HfZr2S3Se3 [R3], -1.5% uniaxial strain along [11-20]
functional: r²SCAN+D3(BJ)
cell parameter a: 6.420 Å
c-axis lattice parameter: 18.11 Å
theoretical density: 5.400 g/cm3
nearest-neighbor distance averaged over all atoms: 2.577 Å
shortest center-to-vertex distance in the Se coordination polyhedron: 2.652 Å
longest Se–neighbour distance in the first coordination sphere: 2.692 Å